Calculated properties

Nd₂O₂Se (space group P3̄m1, #164) was studied in r2SCAN+D3(BJ), where its net moment equals 1.20 μB per atom.

Within r2SCAN meta-GGA, Fe₂TaW (space group Fm3̄m, #225) is found to have a net moment of 0.75 μB per atom.

Within HSE06 hybrid DFT, BiO₆Pb₂V (space group P4/mmm, #123) (remark: not the ground state) is found to have a net moment of 0.11 μB per atom.

Within r2SCAN+rVV10, Co (space group I4/mmm, #139) (remark: doubtful: it relaxed to a cell whose proportions differ from the given one's by over 8%) is found to have a net moment of 1.93 μB per atom. When Co (P63/mmc) is measured, the saturation moment per atom is 1.7 μB (0 K).